Simulation summary

MACE-MPA-0 (machine-learned potential) gives HfVZr2S8 (space group C2/m) a formation energy from the elements of -1.3 eV/atom.
HSE06@PBE predicts that TaAsO5 (space group Pnma, no. 62) (+1.2% [100]/[001] shear strain) has a theoretical minimum direct band gap of 4.915 eV.
CHGNet 0.3.0 (machine-learned potential) gives V2CN (space group P-3m1, no. 164) (uniaxially strained by -2% along [0001]) an E_strained − E_unstrained of 4.674 meV per atom and a uniaxial normal stress (compression negative) of -7.739 GPa.
Buckingham (force field) gives cubic titania (space group Fm-3m, no. 225) a compression modulus of 269 GPa. As measured, TiO2 (tetragonal) has a bulk modulus of 210.2 GPa (single crystal, 293 K, Reuss value from single-crystal elastic constants).
SevenNet-0 (machine-learned potential) gives HfZrCrN3 (space group I4mm) a V/N of 11 Å^3/atom.
EAM (force field) predicts that AgAl (space group P-6m2, no. 187) ((0001) in-plane biaxial strain of +2.4%, no out-of-plane cell relaxation) (remark: doubtful: it relaxed to a cell whose proportions differ from the given one's by over 8%) has a lowest zone-center optical phonon frequency (negative if imaginary) of 56.64 cm⁻¹.
r²SCAN gives LiAlS2 (space group P3m1) an electron effective mass m* of 0.28 m_0.
r²SCAN predicts that HfZrGe2O8 (space group I-4, no. 82) (remark: doubtful) has a hole eff. mass (directional harmonic avg.) of 1.429 m_0.
rigid-ion Morse (force field) gives BaSrZrSnO6 (space group F-43m) (+2.4% biaxial strain in the (001) plane) a V/N of 15 Å^3/atom.
GGA-PBE gives CePtSi2 (space group Cmcm, no. 63) a magnetization M of 0.1 μ_B/atom.
GGA-PBEsol gives In2Ga2AlP5 (space group R3m, no. 160) a formation energy from the elements of -0.3 eV/atom.
DFT-LDA gives TaReS2Se2 (space group P3m1, no. 156) a density of electronic states g(E) within roughly 0.2 eV on either side of the Fermi level of 0.737 states/eV per atom.
GFN1-xTB (tight binding) gives a sheet of NbWS4 (+3% biaxial strain in its plane) a lowest zone-center optical phonon frequency (negative if imaginary) of 99.33 cm⁻¹.
GGA-PBE gives B2 TiRu (under uniaxial strain of +2.4% in the [110] direction, other dimensions fixed) a mean nearest-neighbour distance of 2.667 Å, a shortest Ru–neighbor distance in the first coordination shell of 2.667 Å and a maximum first-shell bond length around ruthenium of 2.710 Å.
GGA-PBEsol predicts that NaInS2 (space group R-3m, no. 166) ((0001) in-plane biaxial strain of +3%, no out-of-plane cell relaxation) has a lowest zone-center optical phonon frequency (negative if imaginary) of 106.5 cm⁻¹.
SevenNet-0 (machine-learned potential) predicts that Sr3TiRu2O9 (space group Cmmm, no. 65) (uniaxially strained by +1.5% along [100]) has an E_strained − E_unstrained of 1.457 meV per atom and a uniaxial normal stress (compression negative) of 2.503 GPa.